Within r2SCAN+rVV10//rev-vdW-DF2, the reaction Rh(C2H4)2(acac)* + O* → Rh(C2H4)2* + CH3C(O)2CHC(CH3)O* on Rh(111) (acac: acetylacetonate) (remark: the same calculation in rev-vdW-DF2 missed its lab check; only an estimate, as no saddle converged; the slab's lower magnetic state isn't used) is found to have an ETS − EIS, with the reactants adsorbed separately as the initial state of 1.74 eV.
Within r2SCAN+rVV10//rev-vdW-DF2, the CH3 + O → CH2 + OH reaction with all species adsorbed on Cu(111) (remark: the same calculation in rev-vdW-DF2 missed its lab check) is found to have an ETS − EIS, with the reactants adsorbed separately as the initial state of 1.22 eV.
the reaction ScHCl2* + H* → ScCl2* + H2* on Al/Sc-terminated Al3Sc(111) was studied in r2SCAN+rVV10//rev-vdW-DF2 (remark: the same calculation in rev-vdW-DF2 missed its lab check; the saddle is only one stage's, and another may be higher; DFT didn't follow the whole path), where its ETS − EIS, with the reactants adsorbed separately as the initial state equals 0.94 eV.
Within RPBE//rev-vdW-DF2, the elementary step cyclo[CCHCH2CH(O)CHCH]* + O* -> cyclo[CCHCHCH(O)CHCH]* + OH* on the Ru(10-15) surface is found to have an ETS − EIS, with the reactants adsorbed separately as the initial state of 1.71 eV.
protonation of adsorbed acac by CH3CH2OH* to form Hacac* and CH3CH2O* on Ni(111) (Hacac: acetylacetone (enol), acac: acetylacetonate) was studied in optB88-vdW//rev-vdW-DF2 (remark: the same calculation in rev-vdW-DF2 missed its lab check; a lower minimum lies just before the saddle), where its ETS − EIS, with the reactants adsorbed separately as the initial state equals 0.15 eV.
the reaction TiCl2* + H* → TiCl* + HCl* on Si/Ti-terminated C54-TiSi2(131) (axes a < b < c) was studied in r2SCAN+rVV10//rev-vdW-DF2 (remark: the same calculation in rev-vdW-DF2 missed its lab check; freeing the products takes more than this barrier; the saddle is mainly another motion than the bond's breaking; a reactant or product has no intact minimum), where its ETS − EIS, with the reactants adsorbed separately as the initial state equals 3.02 eV.
Within optB88-vdW//rev-vdW-DF2, the CH2CHC + O → CH2CC + OH reaction with all species adsorbed on Ir(211) (remark: the same calculation in rev-vdW-DF2 missed its lab check) is found to have an ETS − EIS, with the reactants adsorbed separately as the initial state of 1.78 eV.
Within optB88-vdW//rev-vdW-DF2, the surface reaction TiF(ads) + H(ads) → Ti(ads) + HF(ads) on TiN(100), N/Ti-terminated (remark: the same calculation in rev-vdW-DF2 missed its lab check; a structure isn't fully relaxed; freeing the products takes more than this barrier; a reactant or product has no intact minimum) is found to have an ETS − EIS, with the reactants adsorbed separately as the initial state of 2.14 eV.
Ta(NH)F(a) + H(a) → Ta(NH)(a) + HF(a) on an ε-TaN(10-11) slab terminated by N atoms was studied in optB88-vdW//rev-vdW-DF2 (remark: the same calculation in rev-vdW-DF2 missed its lab check; a reactant or product has no intact minimum), where its ETS − EIS, with the reactants adsorbed separately as the initial state equals 3.83 eV.
Within optB88-vdW//rev-vdW-DF2, the reaction MoCp2Cl2* + Si(CH3)3* → MoCp2Cl* + SiCl(CH3)3* on Mo(110) (remark: the same calculation in rev-vdW-DF2 missed its lab check; the barrier may be far too high, as the path may not begin at the reactant's lowest pose) is found to have an ETS − EIS, with the reactants adsorbed separately as the initial state of 2.76 eV.
Within r2SCAN+rVV10//rev-vdW-DF2, the reaction Ni(Me-amd)* + H* → Ni* + HMe-amd* on Ni/Si-terminated NiSi(111) (HMe-amd: N,N'-dimethylacetamidine, Me-amd: N,N'-dimethylacetamidinate) (remark: the same calculation in rev-vdW-DF2 missed its lab check; the saddle is only one stage's, and another may be higher; DFT didn't follow the whole path) is found to have an ETS − EIS, with the reactants adsorbed separately as the initial state of 1.58 eV.
Within RPBE//rev-vdW-DF2, the Rh(PF3)2* + AlH3Cl* → RhH(PF3)2* + AlH2Cl* step on the (110) surface of RhAl with mixed Al/Rh termination (remark: only an estimate, as no saddle converged) is found to have an ETS − EIS, with the reactants adsorbed separately as the initial state of 2.09 eV.